Calculated properties

crystal, symmetry, system, method, remark, magnetic moment [μ_B/atom], experimental value
LiLa2RuO6, P21/c, "under biaxial strain of +2.4% in the (001) plane, other dimensions fixed", hybrid DFT (HSE06), -, 0.30, -
bcc elemental iron, Im-3m, magnetic moments in a 120° spiral, DFT-LDA, -, 0.00, Fe (Im-3m): saturation moment per atom = 2.2 μB (bulk)
NiAgB2Br8, P-3m1, -, DFT (r2SCAN), -, 0.08, -
MoCu3S4, P-43m, -, DFT (PBEsol), -, 0.06, -
MnCu4Hg5, P4/mmm, -, rSCAN, -, 0.40, -
Co2Cu4AgNi, Pmm2, -, DFT (PBEsol), -, 0.47, -
NpIr2Si2, P4/nmm, +0.75% [001] uniaxial strain, DFT (PBEsol), not the ground state, 0.69, -
Hf6TiMnPd4, I4mm, +4.5% shear deformation between [110] and [001], mBEEF, not the ground state; doubtful, 0.17, -
FeMnNi3, Cmcm, at 5 GPa, DFT (PBEsol), doubtful: it relaxed to a cell whose proportions differ from the given one's by over 8%, 1.04, -
FeRuPt4Ni4, P4mm, -, DFT (PBEsol), -, 0.61, -
TiMnIrRu, P4/nmm, -, HSE03, -, 1.07, -
FeSbO4, I41md, -, vdW-DF, -, 0.00, -
C8H32B6CrO2, P21/c, at 6 GPa, optB88-vdW, "not the ground state; doubtful: the run may have ended in a false, metastable or unconverged electronic or spin state", 0.04, -
Fe2Sb3, R-3c, (0001)-plane biaxial strain: +0.75%, rVV10, -, 0.26, -
LuNiO3 (lutetium nickelate), Pnma, +2.25% shear deformation between [010] and [100], DFT (PBEsol), -, 0.17, -
FeBi2F8, C2/m, -, DFT (r2SCAN), -, 0.36, -
C6H23N3NiO7Se, P-1, using the C6H23N3NiO7S cell parameters, rVV10+U, -, 0.05, -
Mn4FeCoAl6, Amm2, -, v2-sregTM, -, 0.67, -
TbPdC2, Amm2, using the TbNiC2 cell parameters, DFT (r2SCAN), -, 1.49, -
DyAgCu3Au, R3m, -, DFT (PBEsol), -, 0.81, -
CaSc2FeO6, R-3, -, MVS, -, 0.40, -
Hf2CrN, P63/mmc, -, DFT (r2SCAN), not the ground state, 0.63, -
HfZr2CrN4, C2, using the HfZr2TiN4 cell parameters, DFT (r2SCAN), -, 0.35, -
TiAlCr2N4, Pmm2, at 4.5 GPa, DFT (r2SCAN), -, 0.63, -